Simulation summary

Q: What does rev-vdW-DF2 give for hydrogen in-diffusion at W(110) (1.8 × 10¹⁴ H atoms/cm², migration from the most favorable site no deeper than 2.15 Å to the most favorable one 2.15–4.3 Å deep)?
A: The overall barrier (without zero-point energy) is 0.37 eV, the zero-point correction to the barrier is -0.03 eV and the rate prefactor (300 °C) is 1.1e+13 s⁻¹.

Q: What does ωB97M-V/SMD//B3LYP-D4 give for the reaction of the HF2⁻ anion with Hf(OH)3–OHf(OH)3 (model compound for HfO2) that cleaves the Hf–O linkage in water (1 further explicit water, etchant at 1 mol/L, a path on which the metal first binds the new group) (remark: this method missed its lab check; includes the metal's uptake of water; the metal may hold too few waters; with so few waters the separated reactants lie too high, so the etchant seems too reactive; forms with a further bridge, which can be much lower, were left out)?
A: The electronic energy of the reactant complex relative to the separated reactants is -85.3 kJ/mol, the electronic energy of the first transition state relative to the separated reactants (Hf-F forms) is -84.8 kJ/mol, the electronic energy of the first intermediate relative to the separated reactants (with the bond whole and a new group other than water on the metal) is -160.0 kJ/mol, the electronic energy of the second transition state relative to the separated reactants (Hf-F forms) is -135.1 kJ/mol, the electronic energy of the second intermediate relative to the separated reactants (with the bond whole and a new group other than water on the metal) is -221.0 kJ/mol and the electronic energy of the third transition state relative to the separated reactants (H transfer) is -152.7 kJ/mol.

Task: estimate the ωB97M-V//PBE0-D3(BJ) result for the gas-phase reaction SiMe3Et → SiMe2Et + Me.
Answer: bond dissociation enthalpy at 298 K 395.4 kJ/mol, Gibbs energy of reaction at 298 K and 1 bar 345 kJ/mol, Gibbs energy of reaction at 500 K and 1 bar 310 kJ/mol and Gibbs energy of reaction at 700 K and 1 bar 275 kJ/mol

Q: What does r2SCAN+rVV10 give for the reaction MoOF3* + H2 → MoHF3(OH)* on amorphous TiO2 with 4.1 OH per nm², carrying the product of O-H* + MoOF4 → O-MoOF3* + HF (1.46 nm² cell) (remark: one patch of a glass that a learned potential made; the reference surface relaxed to a lower form)?
A: The length of the new H-O bond in the product is 0.96 Å and the length of the new Mo-H bond in the product is 1.67 Å.

Q: What does optB88-vdW//rev-vdW-DF2 give for the dissociation step O2* → 2O* on the silicon-terminated (011) surface of IrSi (indexed with b < a < c) (remark: the same calculation in rev-vdW-DF2 missed its lab check; it probably has a faster way to split; the top lies below the separated reactants or products)?
A: The activation barrier from the adsorbed reactant is -0.01 eV and the energy of the transition state relative to the gas-phase reactant is -2.36 eV.

Task: estimate the binary-encounter-Bethe (BEB) theory on Hartree-Fock orbitals with an ωB97M-V threshold result for gaseous HfCl4(SMe2) (name: tetrachloro(dimethyl sulfide)hafnium) (remark: not checked against measurements; Hartree-Fock's electronic state may differ from DFT's).
Answer: total electron-impact ionization cross section at 12 eV 0.307 Å², total electron-impact ionization cross section at 15 eV 2.59 Å², total electron-impact ionization cross section at 20 eV 8.49 Å², total electron-impact ionization cross section at 30 eV 16.5 Å², total electron-impact ionization cross section at 50 eV 23.0 Å² and total electron-impact ionization cross section at 70 eV 24.2 Å²

Q: What does DFT-r2SCAN give for fluorine impurity at the (10-11)[1-210] symmetric tilt boundary in hexagonal close-packed ruthenium (one segregated atom for every 0.66 nm² of boundary) (remark: not checked against measurements)?
A: The free-surface segregation energy from a substitutional site in bulk Ru (negative if bound) (solute left where the cleavage finds it) is -3.88 eV.

Q: What does one-shot HSE06 on r2SCAN+rVV10 orbitals and geometries give for a free-standing (001) slab of polar orthorhombic (Pca21) ZrO2 with 4 cation layers (polar c axis, OH⁻ groups added to the positive face and H⁺ ions to the negative face, 1 of each per 27 Å² surface cell) (remark: this method missed its lab check; sensitive to the arrangement of H; the k-mesh can miss a band edge)?
A: The ionisation energy (from the bulk band edge, polarization's positive face) is 7.63 eV and the ionisation energy (from the bulk band edge, polarization's negative face) is 7.69 eV.

Q: What does DFT-r2SCAN give for an H atom (neighbours Zn at 1.56 Å (which has 3 O); nearest O at 2.75 and 2.85 Å) at interstitial H (charge -1; as H on metal; nearest metals Zn at 1.6 Å, Zn at 2.7 Å, Zn at 2.8 Å, Zn at 3.0 Å and Zn at 3.2 Å) in amorphous gallium zinc oxide with an atomic Ga:Zn ratio of 1:5 (remark: such values missed their lab check, which had only other elements; a learned potential made the glass; usually not the lowest form at this charge; includes a lasting rearrangement of the glass)?
A: The quadrupole coupling C_Q of ²H is 0.066 MHz and the field-gradient asymmetry η is 0.03.

Task: estimate the HSE06 ΔSCF on r2SCAN+rVV10 geometries result for a C atom (bonded to 2 H, C and Si) of intact adsorbed Si(nPr)(OMe)3 on OH-terminated m-HfO2(-111) (terminal OH: 2.3 nm⁻², bridging OH: 2.3 nm⁻²) (adsorbate coverage of 0.76 per nm²) (remark: not checked against measurements).
Answer: core-level C 1s binding-energy shift (relative to C bonded to 2 H, C and Si in gaseous Si(nPr)(OMe)3) -0.89 eV

Q: What does DFT-r2SCAN give for an O atom (bonded to 2 In and 1 Zn; 2.52 Å from the defect) at interstitial H (charge -1; as a hydroxyl; nearest metals Zn at 2.4 Å, Ga at 2.5 Å, In at 2.6 Å, In at 2.7 Å and Zn at 3.0 Å) in melt-quenched amorphous InGaZnO4 (quench rate 3 K/ps) (remark: such values missed their lab check; a learned potential made the glass; it may ionize in a larger cell; metals trap two of the electrons, and in HSE06 such forms are almost never as stable as charge +1; includes a lasting rearrangement of the glass)?
A: The quadrupole coupling C_Q of ¹⁷O is 4.17 MHz and the field-gradient asymmetry η is 0.76.

Task: estimate the DFT-r2SCAN result for He migration by the interstitial mechanism in NiSi (Pnma) (on the way He takes a site of Si and pushes that atom out, at the highest saddle for diffusion along [010], He next to 4 Ni and 3 Si, host Si displaced off the lattice sites).
Answer: shortest He-Ni distance 2.02 Å, shortest He-Si distance 2.10 Å, distance of He from the nearest ideal Si site (a vacated one) 1.10 Å and length of He's hop 1.74 Å

Task: estimate the LAK on r2SCAN geometries result for an O atom (bonded to 2 In and 2 Zn; to 3 In and 2 Zn without the defect; 2.78 Å from the defect) at an O vacancy (charge +2; the missing O was bonded to 1 In and 3 Zn; nearest metals Zn at 2.0 Å, Zn at 2.3 Å, In at 2.6 Å, Zn at 2.7 Å and Zn at 3.3 Å) in amorphous In-Zn oxide (In:Zn = 1:3) (remark: such values missed their lab check; a learned potential made the glass).
Answer: quadrupole coupling C_Q of ¹⁷O 2.44 MHz

Q: What does r2SCAN+SOC give for B2 PdCu (Pm-3m) (remark: not checked against measurements)?
A: The squared Drude plasma energy is 33.5 eV².

Task: estimate the LAK on r2SCAN geometries result for a Ga atom (neighbours O at 1.88, 1.93, 1.93 and 2.07 Å; nearest metal Zn at 2.81 Å; 1.76 Å from the defect) at an O vacancy (charge +1; the missing O was bonded to 2 Ga and 1 Zn; nearest metals Ga at 1.5 Å, Ga at 1.8 Å, Zn at 2.0 Å, In at 3.2 Å and Zn at 3.2 Å) in amorphous In-Ga-Zn oxide (In:Ga:Zn = 1:1:2) (remark: a learned potential made the glass; the structure isn't a minimum in HSE06; this form is never the stable one in HSE06).
Answer: net s spin on the atom (in its PAW sphere) 0.019 electrons, net p spin on the atom (in its PAW sphere) 0.046 electrons and net d spin on the atom (in its PAW sphere) 0.015 electrons

Q: What does DFT-r2SCAN give for polar o-Hf0.5Zr0.5O2 with 3.12% of the cations replaced by Sr and 1.56% of the O sites left vacant as compensation ((001) film, -3% biaxial strain, Zr16Hf15SrO63 SQS cell, single domain, axis 1 = long axis, axis 3 ∥ P (fluorite reference)) (remark: not checked against measurements)?
A: The elastic constant C11 is 451 GPa, the elastic constant C22 is 375 GPa, the elastic constant C33 is 414 GPa, the elastic constant C23 is 151 GPa, the elastic constant C13 is 144 GPa and the elastic constant C12 is 205 GPa.

Task: estimate the ωB97X-D3(BJ) result for the transition state of the gas-phase protolysis WH2Cp2 + N2H4 → WH2(NH2NH)Cp + CpH (singlet reaction channel).
Answer: H-C distance (forming bond) 1.35 Å and H-C Mayer bond order (forming bond) 0.53

Task: estimate the DFT-HSE06 result for an O vacancy that has trapped two H in amorphous In–Ga–Zn oxide of composition In:Ga:Zn = 2:1:2 (remark: a learned potential made the glass; not checked against measurements).
Answer: standard deviation over sites of the reaction energy per H of filling the vacancy from H2 gas (charge 0 when empty and 0 when filled, Fermi level at the conduction band minimum) 0.20 eV and standard deviation over sites of the reaction energy per H of filling the vacancy from H2 gas (charge +2 when empty and 0 when filled, Fermi level at the conduction band minimum) 0.30 eV

Task: estimate the ωB97M-V/C-PCM//B3LYP-D4 with no outer waters result for the reaction of [Ru(H2O)6]³⁺ with CHN4⁻ in water to give [Ru(CH2N4)(OH)(H2O)4]²⁺ and H2O (ligand, in any protonation state: tetrazolate) (remark: the same calculation in ωB97M-V/SMD missed its lab check).
Answer: log10 of the binding constant at 25 °C 29.3

Task: estimate the DD-RSH-CAM result for yttrium incorporated on the titanium sublattice in cubic SrTiO3 (remark: a lower state may be missing; this method missed its lab check).
Answer: transition level above valence band (0/-1) 0.93 eV and transition level below conduction band (0/-1) 3.34 eV

Task: estimate the DFT-r2SCAN result for an O atom (bonded to 2 Ga; 3.35 Å from the defect) at interstitial H (charge -1; as H on metal; nearest metals Ga at 1.6 Å, In at 2.4 Å, Zn at 2.9 Å, Ga at 2.9 Å and Ga at 3.0 Å) in amorphous phase of In-Ga-Zn-O with 1:3:6 cation stoichiometry (remark: such values missed their lab check; a learned potential made the glass; usually not the lowest form at this charge; the sign means little, as η is near 1).
Answer: quadrupole coupling C_Q of ¹⁷O 5.06 MHz and field-gradient asymmetry η 0.97

Q: What does r2SCAN ΔSCF on r2SCAN+rVV10 geometries give for an N atom (in C2H9N2Si; bonded to 2 H and Si) of the adsorbed product of the step N-SiH(NMe2)2* + NH3 → N-SiH(NH2)(NMe2)* + HNMe2 (earlier: SiH(NMe2)3 binds at N-H and loses NMe2 as HNMe2) on β-Si3N4(0001) surface with 6.0 NH2 and 6.0 NH groups per nm² (adsorbate coverage of 0.67 per nm²) (remark: its lab check passed, but had no case like this; the product may have lower forms)?
A: The core-level N 1s binding energy (from the vacuum level of the adsorbate-free surface, calibrated to one measured line) is 402.74 eV, the core-level N 1s binding-energy shift (relative to the substrate's own line) is 2.32 eV, the initial-state part of the N 1s shift (relative to the substrate's own line) is 1.01 eV and the final-state (screening) part of the N 1s shift (relative to the substrate's own line) is 1.31 eV.

Q: What does transition-state theory on RPBE with r2SCAN+rVV10's prefactor give for a single Cu adatom at a close-packed step, with Mg in every second site of its edge, of Cu(100) (remark: the same calculation in r2SCAN+rVV10 missed its lab check on barriers; the adatom is metastable, as it's lower once it enters or rearranges the surface; the added element's arrangement is assumed)?
A: The rate per path of hopping on the terrace (25 °C) is 6200 s⁻¹, the rate per path of hopping on the terrace (100 °C) is 360000 s⁻¹, the rate per path of hopping on the terrace (250 °C) is 3.6e+07 s⁻¹ and the rate per path of hopping on the terrace (400 °C) is 4.7e+08 s⁻¹.

Task: estimate the ωB97X-D3(BJ) result for gaseous Si(SiH3)Cl2⁺ (singlet, cation of: dichloro(silyl)silicon).
Answer: Hirshfeld charge on the central Si atom 0.51 e, Hirshfeld charge on the silyl ligand 0.33 e and Hirshfeld charge on each Cl atom 0.08 e

Task: estimate the r2SCAN on r2SCAN+rVV10 geometries result for a surface Mo atom (bonded to 10 Mo, and to F of the adsorbate; level with the adsorbate-free surface's top heavy atom; one of 7 alike) beside reacted ClF3 (split into Cl (on Mo) and 3 × F (on Mo)) on bare (110)-oriented molybdenum surface (adsorbate coverage of 0.89 per nm²) (remark: other products may be lower).
Answer: Bader charge of Mo (ground state) 0.21 e, Bader charge of Mo (with the core hole, counting its charge) -0.22 e and range of the initial-state Mo 3d5/2 shifts over the like atoms (highest less lowest) 0.13 eV

Task: estimate the r2SCAN+rVV10 result for TiO2 in the rutile structure with Y on 1 of the Ti sites and H on 1 of the interstitial sites in 16 formula units (lowest-energy arrangement identified, zero stress, space group P1, ideal rutile cell setting with a ≤ b) (remark: this method missed its lab check; the rutile cell can't hold a distortion that may lower it; the cell is polar, so this may be a frozen ferroelectric's response; undoped rutile TiO2 comes out much too soft).
Answer: soft-mode frequency along a 42 cm-1, soft-mode frequency along b 49 cm-1, soft-mode frequency along c 54 cm-1, soft-mode share of the ionic permittivity along a 0.26, soft-mode share of the ionic permittivity along b 0.43 and soft-mode share of the ionic permittivity along c 0.11

Q: What does DFT-r2SCAN give for the bound vacancy–oxygen pair in Rh (Fm-3m) (O coordinated by 3 Rh, vacancy formation energy included, O referenced to gas-phase O2) (remark: not checked against measurements)?
A: The solution energy (without zero-point energy) is 1.32 eV and the solution energy (with zero-point energy) is 1.34 eV.

Q: What does DFT (LDA) give for polar o-Hf0.5Zr0.5O2 with 6.25% of the cations replaced by La and 1.56% of the O sites left vacant as compensation ((001) layer under equibiaxial strain of +1%, one Hf15Zr15La2O63 special quasi-random cell, domain-wall-free switching through Pbcm with oxygen displaced across the cation layers) (remark: the same calculation in r2SCAN+rVV10 missed its lab check; real films switch at far lower fields)?
A: The intrinsic coercive field from the path's steepest slope (forward) is 16.5 MV/cm and the intrinsic coercive field from the path's steepest slope (backward) is 16.2 MV/cm.

Q: What does ωB97M-V/SMD//B3LYP-D4 give for the cleavage of the Si-N bond in Si(NHSiH3)2(OH)-NHSiH3 (Si3N4 cluster model) by aqueous HF in the presence of HCl (with 3 extra water molecules treated explicitly, 1 mol L⁻¹ preassembled etchant, via an associative pathway) (remark: this method missed its lab check)?
A: The Gibbs energy of the reactant complex relative to the separated reactants (25 °C) is -2.7 kJ/mol, the Gibbs energy of the first transition state relative to the separated reactants (Si-F forms and 2 H transfers, 25 °C) is 24.7 kJ/mol, the Gibbs energy of the first intermediate relative to the separated reactants (adduct, 25 °C) is -14.8 kJ/mol, the Gibbs energy of the second intermediate relative to the separated reactants (adduct, 25 °C) is -38.8 kJ/mol, the Gibbs energy of the third transition state relative to the separated reactants (Si-N breaks, 25 °C) is -31.7 kJ/mol and the Gibbs energy of the product complex relative to the separated reactants (25 °C) is -67.3 kJ/mol.

Q: What does r2SCAN ΔSCF on r2SCAN+rVV10 geometries give for a Cl atom (bonded to Al, and to Ti of the surface) of intact adsorbed AlMe2Cl on bare (001) surface of C54-TiSi2 (adsorbate coverage of 0.64 per nm²) (remark: its lab check passed, but had no case like this; the thin slab distorts; the surface is metastable, as it has a lower form; at best metastable, as a reacted form is lower)?
A: The core-level Cl 2p3/2 binding energy (from the Fermi level, calibrated to one measured line) is 199.44 eV.

Q: What does DFT (LDA) give for rutile TiO2 with 1 Si for Ti in 8 formula units ((001) film at -2% biaxial strain, space group C2/m, the ideal rutile cell's axes a ≤ b, single domain at 0 K and fixed strain) (remark: the same calculation in r2SCAN+rVV10 missed its lab check; undoped rutile TiO2 comes out much too soft)?
A: The permittivity between fields of ±1 MV/cm (normal to the film) is 101, the polarization induced by 1 MV/cm (normal to the film) is 8.85 μC/cm² and the energy density stored at 1 MV/cm (normal to the film) is 4.36 J/cm³.

Task: estimate the ωB97M-V//ωB97X-D3(BJ) result for the gas-phase ion-pair formation e⁻ + MoCpH(CO)3 → MoCpH(CO)2⁻ + CO⁺ + e⁻ (remark: not checked against measurements).
Answer: thermochemical threshold energy at 0 K 14.49 eV